Calculated properties

zirconium atom replacing nickel at the Σ3 [1-10](111) symmetric tilt grain boundary in NiAl of CsCl type, one solute atom per 0.57 nm²; DFT (r2SCAN) (remark: not checked against measurements); segregation energy from a substitutional site in bulk NiAl (negative if bound) (most stable site): -0.94 eV
Cu on the Ni site at the coincidence interface between NiAl(110) and O-terminated α-quartz SiO2(0001), one solute atom per 1.74 nm², matched at 15:8 surface cells, rotated by 30°, SiO2 strained by 2.9% and 0.8%; DFT-PBEsol (remark: not checked against measurements; an idealized interface, with no sites tried inside the SiO2; the partner has distorted); segregation energy from a substitutional site in bulk NiAl (negative if bound) (most stable site): -0.87 eV
Cl replacing Al at the coincidence heterointerface of NiAl(110) and the Si-terminated (111) face of 3C-SiC, one solute atom per 1.16 nm², matched at 10:14 surface cells, rotated by 10.9°, SiC strained by 1.4% and -0.6%; DFT-PBEsol (remark: not checked against measurements; an idealized interface, with no sites tried inside the SiC); segregation energy from a substitutional site in bulk NiAl (negative if bound) (most stable site): -2.41 eV
Cl substituting for Ni at the coincidence interface of NiAl(110) with Ru(0001), substituting for Ni 1.1 Å from the interface plane, one solute atom per 0.93 nm², matched at 8:15 surface cells, rotated by 30°, Ru strained by -0.2% and -2.2%; DFT (r2SCAN) (remark: not checked against measurements; an idealized interface, with no sites tried inside the Ru); segregation energy from a substitutional site in bulk NiAl (negative if bound): -0.91 eV